Calculated properties

Compound; System; Functional; Ge-F distance at the transition state (a bond that the reaction forms) [Å]; Ge-H distance at the transition state (a bond that the reaction forms) [Å]; F-H distance at the transition state (a bond that the reaction breaks) [Å]; Ge-Ge distance at the transition state (a bond that the reaction breaks) [Å]
Ge(100)-(2×1), with one H on each dimer atom; etch step (*Ge)2(*GeH)Ge(OCH3) + HF(g) → (*Ge)2GeF(OCH3) + *GeH2 (HF breaking the Ge-Ge dimer bond), 1.28 nm² cell; r2SCAN+rVV10; 2.38; 2.04; 1.00; 3.43